First-principles data

| crystal | system | theory | remark | distance from the attacked Ge to the leaving Ge [Å] | distance from the attacked Ge to the molecule's N [Å] | distance from the molecule's N to the transferred H [Å] | distance from the leaving Ge to the transferred H [Å] |
|---|---|---|---|---|---|---|---|
| amorphous GeSe | reaction Ge-Ge + NH3 → Ge-NH2 + H-Ge of one molecule with one Ge-Ge bond, at one 2.5 Å bond picked for a low transition state, with the attacked Ge bonded to 4 Ge, and the leaving Ge to 3 Se and 1 Ge at angles of 92°, 93° and 148° to the bond, in the product | r2SCAN+rVV10 | a learned potential made the glass; other bonds change too | 3.36 | 1.98 | 2.55 | 1.56 |